At the r2SCAN+rVV10 level, HF/Ge(100) at a coverage of 4.7 HF per nm², starting from the clean p(2×2) buckled-dimer surface (A = 1.28 nm² per surface cell) (remark: a rebuilt layer, which a real surface needn't reach) shows a mean net atomic charge (Bader) of added F with 2 Ge neighbours of -0.80 e and an average F–Ge bond length of added F bonded to 2 Ge of 2.018 Å. At the r2SCAN+rVV10 level, the clean InP(110) surface after uptake of 12.2 H atoms/nm² (A = 1.47 nm² per surface cell) (remark: a rebuilt layer, which a real surface needn't reach) shows a mean net atomic charge (Bader) of added H with 1 In neighbours of -0.36 e and an average H–In bond length of added H bonded to 1 In of 1.733 Å. According to r2SCAN+rVV10, 4H-SiC(0001), with one OH on each top Si atom, after replacing 6.1 OH per nm² by Cl (0.98 nm² cell) (remark: on the hexagonally stacked one of this polytype's two terraces; the starting surface has a lower form) has a mean net atomic charge (Bader) of added Cl with 1 Si neighbours of -0.77 e and an average Cl–Si bond length of added Cl bonded to 1 Si of 2.051 Å. At the r2SCAN+rVV10 level, rearranged F-containing amorphous HfO₂ after adsorption of 5.0 HF/nm² (A = 1.20 nm² per surface cell) (remark: a rebuilt layer, which a real surface needn't reach; one patch of a glass that a learned potential made) shows a mean net atomic charge (Bader) of added H with 1 O neighbours of 0.65 e and an average H–O bond length of added H bonded to 1 O of 0.978 Å. According to r2SCAN+rVV10, H-covered Ru(0001) at a coverage of 15.9 H atoms/nm², starting from the clean surface (A = 0.76 nm² per surface cell) has an average Bader charge of added H at an fcc hollow site, bonded to 3 Ru of -0.26 e and an average bond distance r(H–Ru) at the fcc adsorption site (added H coordinated by 3 Ru) of 1.873 Å. At the r2SCAN+rVV10 level, Si(110), with one H on each top Si atom, after replacing 4.8 H per nm² by Cl (1.25 nm² cell) shows a mean net atomic charge (Bader) of added Cl with 1 Si neighbours of -0.77 e and an average Cl–Si bond length of added Cl bonded to 1 Si of 2.080 Å. According to r2SCAN+rVV10, a rearranged form of amorphous SiO2 with OH, after replacing 0.7 OH per nm² by Cl (1.45 nm² cell) (remark: one patch of a glass that a learned potential made) has a mean net atomic charge (Bader) of added Cl with 1 Si neighbours of -0.78 e and an average Cl–Si bond length of added Cl bonded to 1 Si of 2.019 Å. According to r2SCAN+rVV10, a fluorine-terminated rutile SnO₂(110) slab (4.7 on-top and 4.7 bridge-site F per nm²) that has adsorbed 0.8 HF per nm² (A = 1.29 nm² per surface cell) (remark: sensitive to the slab's thickness) has a mean net atomic charge (Bader) of added H with 1 F neighbours of 0.75 e and an average H–F bond length of added H bonded to 1 F of 0.939 Å. According to r2SCAN+rVV10, initially bare Al(111), after adsorbing 7.3 Cl per nm² (0.83 nm² cell) (remark: a rebuilt layer, which a real surface needn't reach) has a mean net atomic charge (Bader) of added Cl with 2 Al neighbours of -0.90 e and an average Cl–Al bond length of added Cl bonded to 2 Al of 2.355 Å. According to r2SCAN+rVV10, a rearranged form of bare β-Si3N4(0001), after replacing 2 N by 3 O at 0.7 places per nm² (A = 1.50 nm² per surface cell) has a mean net atomic charge (Bader) of added O with 2 Si neighbours of -1.66 e and an average O–Si bond length of added O bonded to 2 Si of 1.667 Å. According to r2SCAN+rVV10, bixbyite-type Y₂O₃(111) with 6.2 HCl per nm² adsorbed on the clean surface (A = 1.94 nm² per surface cell) (remark: a rebuilt layer, which a real surface needn't reach) has a mean net atomic charge (Bader) of added Cl with 3 Y neighbours of -0.78 e and an average Cl–Y bond length of added Cl bonded to 3 Y of 2.842 Å. At the r2SCAN+rVV10 level, H-covered Ni(100) at a coverage of 16.7 H atoms/nm², starting from the clean surface (A = 0.96 nm² per surface cell) shows a mean net atomic charge (Bader) of added H with 4 Ni neighbours of -0.24 e and an average H–Ni bond length of added H bonded to 4 Ni of 1.799 Å. At the r2SCAN+rVV10 level, bixbyite-type In₂O₃(111) with 0.6 HBr per nm² adsorbed on the clean surface (A = 1.78 nm² per surface cell) shows a mean net atomic charge (Bader) of added H with 1 O neighbours of 0.59 e and an average H–O bond length of added H bonded to 1 O of 0.964 Å. According to r2SCAN+rVV10, Cl-covered Mo(100) at a coverage of 20.2 Cl atoms/nm², starting from the clean surface (A = 0.79 nm² per surface cell) (remark: a rebuilt layer, which a real surface needn't reach; r2SCAN+rVV10's magnetism here may be an artefact) has a mean net atomic charge (Bader) of added Cl with 2 Mo neighbours of -0.56 e and an average Cl–Mo bond length of added Cl bonded to 2 Mo of 2.460 Å. At the r2SCAN+rVV10 level, a rearranged form of amorphous InGaZnO4 with OH, after adsorbing 6.9 HCl per nm² (1.16 nm² cell) (remark: a rebuilt layer, which a real surface needn't reach; one patch of a glass that a learned potential made) shows a mean net atomic charge (Bader) of added H with 1 O neighbours of 0.63 e and an average H–O bond length of added H bonded to 1 O of 0.989 Å. At the r2SCAN+rVV10 level, hydroxylated α-Al₂O₃(0001) (15.3 nm⁻² bridging OH) with 1.5 nm⁻² adsorbed HF (A = 1.37 nm² per surface cell) (remark: a rebuilt layer, which a real surface needn't reach) shows a mean net atomic charge (Bader) of added F with 2 Al neighbours of -0.91 e and an average F–Al bond length of added F bonded to 2 Al of 1.846 Å. At the r2SCAN+rVV10 level, Br-covered Cu(111) at a coverage of 4.6 Br atoms/nm², starting from the clean surface (A = 0.66 nm² per surface cell) shows a mean Bader charge (added Br bonded to 3 Cu, in an hcp hollow) of -0.43 e and a mean Br-Cu bond length (added Br bonded to 3 Cu, in an hcp hollow) of 2.491 Å. According to r2SCAN+rVV10, the La₂O₃ (0001) facet (hexagonal phase, hydroxylated with OH, rearranged) after an areal HF uptake of 6.7 nm⁻² (A = 1.20 nm² per surface cell) (remark: a rebuilt layer, which a real surface needn't reach) has a mean net atomic charge (Bader) of added F with 2 La neighbours of -0.81 e and an average F–La bond length of added F bonded to 2 La of 2.432 Å. According to r2SCAN+rVV10, initially bare GaN(10-10), after adsorbing 1.0 HF per nm² (0.99 nm² cell) has a mean net atomic charge (Bader) of added F with 1 Ga neighbours of -0.76 e and an average F–Ga bond length of added F bonded to 1 Ga of 1.767 Å. According to r2SCAN+rVV10, Si₀.₅Ge₀.₅(100)-2×1 with one H per dimer atom, post-adsorption of 3.3 HCl/nm² (A = 1.23 nm² per surface cell) (remark: a rebuilt layer, which a real surface needn't reach; one random arrangement of the alloy) has a mean net atomic charge (Bader) of added Cl with 1 Si neighbours of -0.77 e and an average Cl–Si bond length of added Cl bonded to 1 Si of 2.052 Å. At the r2SCAN+rVV10 level, initially bare Ir(111), after adsorbing 3.9 H per nm² (0.76 nm² cell) shows a mean net atomic charge (Bader) of added H with 1 Ir neighbours of -0.06 e and an average H–Ir bond length of added H bonded to 1 Ir of 1.585 Å. According to r2SCAN+rVV10, hydroxyl-covered β-Ga₂O₃(010) (terminal OH: 5.8/nm², bridging OH: 5.8/nm²) after an uptake of 5.8 HCl/nm² (A = 1.37 nm² per surface cell) (remark: a rebuilt layer, which a real surface needn't reach) has a mean net atomic charge (Bader) of added Cl with 1 Ga neighbours of -0.66 e and an average Cl–Ga bond length of added Cl bonded to 1 Ga of 2.312 Å. At the r2SCAN+rVV10 level, fluorinated monoclinic ZrO₂(001) at 7.5 bridging F per square nanometre, following adsorption of 0.9 HF per square nanometre (A = 1.07 nm² per surface cell) shows a mean net atomic charge (Bader) of added F with 1 Zr neighbours of -0.70 e and an average F–Zr bond length of added F bonded to 1 Zr of 1.930 Å. At the r2SCAN+rVV10 level, the previously adsorbate-free (100) face of MgO loaded with 0.7 HCl per square nanometer (A = 1.41 nm² per surface cell) shows a mean net atomic charge (Bader) of added H with 1 O neighbours of 0.58 e and an average H–O bond length of added H bonded to 1 O of 1.009 Å. According to r2SCAN+rVV10, AlN(10-10), with one NH2 on each top Al and one H on each top N, after replacing 2.2 NH2 per nm² by F (A = 0.93 nm² per surface cell) has a mean net atomic charge (Bader) of added F with 1 Al neighbours of -0.90 e and an average F–Al bond length of added F bonded to 1 Al of 1.689 Å. According to r2SCAN+rVV10, a rearranged form of amorphous Ta2O5 with OH, after adsorbing 4.7 HF per nm² (1.27 nm² cell) (remark: a rebuilt layer, which a real surface needn't reach; one patch of a glass that a learned potential made) has a mean net atomic charge (Bader) of added H with 1 O neighbours of 0.64 e and an average H–O bond length of added H bonded to 1 O of 0.975 Å. According to r2SCAN+rVV10, initially bare cubic TaN(100), after replacing 10.4 N per nm² by O (A = 0.77 nm² per surface cell) (remark: a rebuilt layer, which a real surface needn't reach; the starting surface has a lower form) has a mean net atomic charge (Bader) of added O with 3 Ta neighbours of -1.26 e and an average O–Ta bond length of added O bonded to 3 Ta of 2.084 Å.